DFT results

## Pt8Ga (space group I4/mmm), (100) surface, 8.3 Å film
r2SCAN meta-GGA results
surface energy: 2.15 J/m²

## VWIr2 (space group P4/mmm), neutral interstitial hydrogen, 32-atom host supercell
HSE06 hybrid DFT results
density of states within about 0.4 eV of the Fermi level: 0.525 states/eV per atom

## Sc2Au3Ag (space group P4mm), (1 1 0) surface plane, film thickness 7.4 Å
HSE06 hybrid DFT results
remark: doubtful: it includes the strain energy of another functional's geometry
surface energy: 1.20 J/m²

## Na3TeF (space group R-3m), arsenic substituting for tellurium, 1 in every 7 substituted
r2SCAN meta-GGA results
lattice constant a: 6.565 Å
lattice constant c: 8.045 Å
mean distance from the doped site to its 12 nearest neighbours: 3.251 Å
change in volume per atom: -0.957 %

## Y5ZrSb6 (space group C2/m), neutral Y vacancy (site 2 of 3), 36-atom cell
r2SCAN meta-GGA results
mean outward shift of the defect site's first shell of neighbours: -0.021 Å
largest shift of a host atom: 0.056 Å

## SrCaSn (space group F-43m), (1 1 0) surface plane, film thickness 16.3 Å
GGA-PBEsol results
ionization energy: 3.29 eV

## NaLi3Mn2Br4Cl4 (space group Pm)
SCAN results
remark: doubtful: it includes the strain energy of another functional's geometry
formation energy: -1.74 eV per atom

## Zr2VN2 (space group C2/m), (110) surface, 4.1 Å film
HSE06 hybrid DFT results
density of states within about 0.2 eV of the Fermi level: 0.298 states/eV per atom

## W3MoSi2C6 (space group P3m1), neutral tungsten vacancy (site 2 of 3), 48-atom host supercell
GGA-PBEsol results
density of states within about 0.4 eV of the Fermi level: 0.418 states/eV per atom

## CoCu2Al3 (space group P3m1), (11-20) surface plane, film thickness 5.4 Å
GGA-PBEsol results
surface energy: 1.61 J/m²

## 4H-CdBr2, freestanding sheet, thickness of 2 layers
rVV10 results
ionization energy: 7.30 eV

## CaNi2In2 (space group P-1)
r2SCAN+rVV10 results
volume: 19.7 Å³ per atom

## V9Zn2Si16 (space group C2), middle pair
HSE06 hybrid DFT results
density of states within about 0.4 eV of the Fermi level: 0.292 states/eV per atom

## Na3LiPo4Se4S4 (space group C222)
AM05 results
computed band gap: 0.00 eV

## Sc3Pt2Sn3 (space group P31m), neutral scandium vacancy, 24-atom host supercell
GGA-PBEsol results
density of states within about 0.4 eV of the Fermi level: 0.458 states/eV per atom

## Mo4AsP7 (space group P1)
PET-OMat-S (machine-learned potential) results
shear modulus (Hill average): 104.3 GPa
Young's modulus (Hill average): 258.4 GPa
highest zone-centre vibration of the computed cell: 480.5 cm⁻¹
energy of mixing from MoP2 and MoAs2 in the Cmc21 structure: 1.511 meV/atom
Poisson's ratio (Hill average): 0.239
longitudinal speed of sound in a polycrystal: 7.000 km/s

## TiMoAl2 (space group Imm2)
HSE03 results
computed band gap: 0.00 eV

## Ge9Si (space group Cm), indium substituting for germanium (site 4 of 9), 1 in every 45 substituted
r2SCAN meta-GGA results
lattice constant a: 13.29 Å
lattice constant b: 4.006 Å
lattice constant c: 9.806 Å
mean distance from the doped site to its 4 nearest neighbours: 2.573 Å
change in volume per atom: 0.934 %

## SrAu2SnS4 (space group I222)
r2SCAN meta-GGA results
lattice constant a: 6.520 Å
lattice constant b: 7.677 Å
lattice constant c: 8.258 Å
density: 5.853 g/cm³
mean distance to the nearest neighbour: 2.424 Å
shortest distance between two atoms: 2.318 Å

## Ti5In2Bi (space group I4/mmm), (1 0 0) surface plane, film thickness 6.3 Å
r2SCAN+rVV10 results
surface energy: 1.59 J/m²

## P-Ti3AlC, bromine substituting for carbon, 14.3% Br doping
GGA-PBEsol results
density of states within about 0.4 eV of the Fermi level: 0.837 states/eV per atom

## H2Cd2O3, neutral H vacancy in a sheet, 28-atom cell
r2SCAN+D4 results
net spin moment of the cell: 1 μB
largest spin moment on one atom: 0.457 μB

## YZrP2 (space group R-3m), (11-20) surface, 13.3 Å film
HSE06 hybrid DFT results
work function: 3.50 eV

## Hf5PtZn4 (space group P4/mmm), (1 0 1) surface plane, film thickness 9.7 Å
HSE06 hybrid DFT results
work function: 4.14 eV